| compound | space group | system | theory | remark | log10 of the vacancies per host atom needed to trap half of the Cl (100 °C) | log10 of the vacancies per host atom needed to trap half of the Cl (400 °C) | log10 of the vacancies per host atom needed to trap half of the Cl (800 °C) |
|---|---|---|---|---|---|---|---|
| Ti2N | #136 | Cl trapped at a vacancy of Ti | r2SCAN+rVV10 on rescaled r2SCAN geometries | not checked against measurements; the lowest interstitial has a host atom off its site, which may take a high barrier to reach; in the undisturbed crystal it would dissolve less, bind to vacancies more strongly and perhaps move faster | -35.2 | -19.6 | -12.3 |